First-principles data

We ran r²SCAN+rVV10 on a rearranged form of bare monoclinic HfO2(001), after adsorbing 0.9 HBr per nm² (1.05 nm² cell) (remark: from a provisional projection) and found that its mean ICOHP of the intact back bonds to O before the modification (surface Hf bonded to 1 Br of the added atoms) is -5.24 eV and its mean ICOHP of the intact back bonds to O after the modification (surface Hf bonded to 1 Br of the added atoms) is -4.75 eV.